DFT results

We ran r2SCAN0 on the point defect Se_Zn in orthorhombic perovskite GeO3Zn (1-in-8 replacement) (remark: doubtful) and found that its calculated largest energy gap near the Fermi level is 2.833 eV. We ran HSE06+D3(BJ) on HfS7SeZr3 (P3m1, trigonal) and found that its calculated largest energy gap near the Fermi level is 1.199 eV and its calculated highest occupied to lowest unoccupied eigenvalue gap is 1.199 eV.